Simulation summary

Task: estimate the PBEsol on HSE06 geometries result for Br substituting for O (Br_O) in m-hafnium oxide (charge +2, spin 1/2, on the O site with 3 Hf at a mean 2.08 Å, about C1 symmetry, nucleus: Hf with 7 O at 2.06 to 2.31 Å and 1 Br at 2.86 Å, 2.17 Å from the atom with the most spin) (remark: this charge is never the stable one; the isotropic part lacks core polarization).
Answer: ¹⁷⁷Hf Fermi contact hyperfine interaction -8.39 MHz and dipolar ¹⁷⁷Hf hyperfine coupling constant T (A∥ = a_iso + 2T) -0.26 MHz

Task: estimate the LC-ωPBE-D3(BJ)/SMD//B3LYP-D4 result for aqueous Hf–N bond cleavage by H2O in HfF3-NHHf(OH)3 (oxidized Hf nitride surface cluster) (hydrolysis in pure water, 3 additional explicit water molecules) (remark: this method missed its lab check; the metal has fewer neighbors than in many solids, so may react far more easily than its film; the metal may hold too few waters; ωB97M-V's barriers on metals are below measured ones; forms with a further bridge, which can be much lower, were left out).
Answer: maximum Gibbs energy rise from the reactants or any minimum to a later transition state at 25 °C 65.3 kJ/mol and log10 k (Eyring, per bond, k in s⁻¹, 25 °C, pure water) 1.4

Q: What does optB88-vdW//rev-vdW-DF2 give for O3 adsorbed on the MeCp-precovered Rh(111) surface (1.9 MeCp/nm²) (in-plane cell area 1.57 nm²) (remark: the same calculation in rev-vdW-DF2 missed its lab check on clean surfaces; an adsorbed state may be short-lived; it may split as it lands)?
A: The adsorption energy (negative values indicate binding) is -3.09 eV.

Task: estimate the r2SCAN meta-GGA result for a defect pair of Cl substituting for S and N substituting for S (Cl_S–N_S) in 2H-molybdenum disulfide in P63/mmc, #194 (2H polytype, at the measured lattice, charge 0, C3v symmetry, local vibrational mode: the 3rd highest of 3, mostly of atoms other than the defect's N, in a phonon gap).
Answer: largest single-atom fractional contribution to the mode kinetic energy among the 3 Mo neighbors 1.99 Å away from the N of the defect 0.24, 2nd highest kinetic energy distribution (KED) fraction among the 3 molybdenum atoms 1.99 Å from the defect's nitrogen 0.17, fraction of the mode's kinetic energy on a Mo atom 1.99 Å from the defect's N atom (3rd largest fraction among 3 such atoms) 0.17 and fractional contribution of the defect's nitrogen atom to the kinetic energy of the mode 0.03

Q: What does DD-PBE0 on HSE06 geometries give for vanadium (V, which isn't a vacancy) on Ti's site in tetragonal SrTiO3 in I4/mcm (charge -1, spin 1, about C1 symmetry, nucleus: Ti with 6 O at 1.84 to 2.04 Å, 3.85 Å from the atom with the most spin) (remark: some of the distortion may be the host's own)?
A: The spin density integrated over the atom's Voronoi cell is 0.035 electrons.

Q: What does HSE06 + a hydrogenic model with r²SCAN's band mass give for Se on As's site in InAl3As4 in P-43m (an ordered alloy) (remark: this method missed its lab check)?
A: The donor level (+/0) above E_v is 2.10 eV and the donor level (+/0) below E_c is 0.06 eV.

Task: estimate the PBE0-D3(BJ)//ωB97X-D3(BJ) result for the gas-phase dissociative electron attachment e⁻ + SiF3(iPr-amd) → SiF2(iPr-amd)⁻ (rearranged) + F (iPr-amd: N,N'-diisopropylacetamidinato) (remark: not checked against measurements).
Answer: 0 K thermochemical limit for the reaction 5.04 eV

Task: estimate the harmonic transition-state theory on rev-vdW-DF2 result for the reaction CH3C(CH)(CH3)NH2* + O* → CH3C(C)(CH3)NH2* + OH* on the W(110) surface (remark: this method missed its lab check on barriers).
Answer: log10 k_fwd (s⁻¹ per site, unit coverages) at 200 °C -0.1, log10 k_fwd (s⁻¹ per site, unit coverages) at 300 °C 2.3, log10 k_fwd (s⁻¹ per site, unit coverages) at 400 °C 3.9 and log10 of the reverse reaction rate per site in s⁻¹ at unit coverages and 300 °C 7.2

Task: estimate the HSE06-D3(BJ)//r²SCAN+rVV10 result for the etch step (*Ge)2(*GeI)GeI + HI(g) → (*Ge)(*GeI)GeI2 + *GeH (HI breaking the Ge-Ge back bond) on Ge(100)-(2×1):I with one I per dimer atom (simulation cell of 1.28 nm²) (remark: r2SCAN+rVV10 missed its lab check on barriers; a higher saddle may lie on the way; a lower path may exist).
Answer: reaction barrier measured from the adsorbed initial state 2.42 eV, transition state energy E_TS referenced to the free reactants 2.12 eV, E_a,rev 1.26 eV and E_a,overall (largest value of later-state energy minus earlier-state energy) 2.42 eV

Task: estimate the harmonic transition-state theory on RPBE//rev-vdW-DF2 result for the reaction Ru(C6H6)(chd)* → Ru(C6H6)* + chd* on Ru(10-15) precovered with 5.9 NH per nm² (1.69 nm² cell, chd: 1,3-cyclohexadiene) (remark: the layer rearranges into a higher form than its reference, and a lower one may exist; the barrier may be far too high, as the path may not begin at the reactant's lowest pose; the search may have missed a lower arrangement of the layer; DFT didn't follow the whole path; may be too fast, as any rise to the separated fragments isn't counted; the reactant is unbound in this method, so this means little).
Answer: log₁₀ of the forward rate constant k_f (s⁻¹) at 200 °C -1.3, log₁₀ of the forward rate constant k_f (s⁻¹) at 300 °C 1.2 and log₁₀ of the forward rate constant k_f (s⁻¹) at 400 °C 2.9

Q: What does harmonic transition-state theory on rev-vdW-DF2 give for the elementary step CH3C(C)NH2* → CH2C(C)NH2* + H* at the Co/Si-terminated (110) surface of CoSi2 (remark: this method missed its lab check on barriers; the barrier may be too low, as DFT didn't follow the whole path)?
A: The log₁₀ of the forward rate constant k_f (s⁻¹) at 200 °C is 0.6, the log₁₀ of the forward rate constant k_f (s⁻¹) at 300 °C is 2.5, the log₁₀ of the forward rate constant k_f (s⁻¹) at 400 °C is 3.7 and the log10 of the reverse reaction rate per site in s⁻¹ at unit coverages and 300 °C is 7.3.

Task: estimate the RPBE//r²SCAN+rVV10 result for the ligand transfer F* + AlCl(CH3)2 → Cl* + AlF(CH3)2, which hands Cl to a top Sn atom (originally bonded to 5 O and 1 F) on fluorinated rutile SnO2(110), with 9.3 F per nm² (1.29 nm² cell) (remark: r2SCAN+rVV10 missed its lab check on barriers; a barrierless path may exist; a higher saddle may lie on the way; a lower path may exist; a structure isn't fully relaxed; its electronic state is in doubt; other bonds change too; sensitive to the slab's thickness; the path was followed in a higher electronic state; the saddle covers only part of the step).
Answer: reaction barrier with respect to the path's starting point 1.92 eV and apparent activation barrier relative to the separated reactants 0.19 eV

Q: What does HSE06 hybrid DFT give for a defect pair of B substituting for Si and interstitial Na (B_Si–Na_i) in α-quartz silica (charge -1, spin 1/2, about C1 symmetry, nucleus: O with 2 Si at 1.60 to 1.72 Å and 1 Na at 2.16 Å, 1.72 Å from the atom with the most spin) (remark: this charge is never the stable one)?
A: The ¹⁷O principal hyperfine coupling constant (smallest in magnitude) is -16.6 MHz, the oxygen-17 hyperfine interaction tensor eigenvalue with the middle absolute value is -16.8 MHz, the oxygen-17 hyperfine interaction tensor eigenvalue farthest from zero is -20.3 MHz and the core spin-polarisation contribution to A_iso(¹⁷O) is 0.36 MHz.

Q: What does r²SCAN+rVV10 give for the reaction Ni(CO)4 → Ni(CO)3* + CO* (dissociative adsorption) on uncovered Pt(111) surface (A = 1.07 nm² per surface cell) (remark: its electronic state is in doubt)?
A: The difference in zero-point energy between the transition state and the adsorbed state is 0.00 eV, the zero-point vibrational contribution to the energy of the activated complex, relative to the separated reactants is 0.01 eV, the zero-point correction to E_ads before reaction is 0.01 eV and the zero-point energy correction to the reaction energy from the separated reactants to the product is 0.02 eV.

Task: estimate the r2SCAN meta-GGA result for an O atom (bonded to 2 In, 1 Ga and 1 Zn; 3.21 Å from the defect) at interstitial H (charge -1; as a hydroxyl; nearest metals Zn at 2.6 Å, In at 2.8 Å, Ga at 2.8 Å, In at 2.8 Å and Zn at 2.9 Å) in amorphous InGaZnO_x (In/Ga/Zn molar ratio 3/1/2) (remark: not checked against measurements; a learned potential made the glass; it may ionize in a larger cell; metals trap two of the electrons, and in HSE06 such forms are almost never as stable as charge +1; without the cell's charged background, about 0.2 eV higher per unit of positive charge; with the core hole its sign may differ).
Answer: O 1s binding energy shift in the initial-state approximation, relative to the O mean in the pristine film -0.34 eV and initial-state O 1s core-level shift (CLS) from the same atom's binding energy in the pristine structure -0.17 eV

Task: estimate the CCSD(T)//ωB97X-D3(BJ) result for the gas-phase dissociative electron attachment e⁻ + TiCl3(NCO) → TiCl2(NCO)⁻ + Cl (remark: not checked against measurements; a large triples correction).
Answer: 0 K thermochemical limit for the reaction 1.98 eV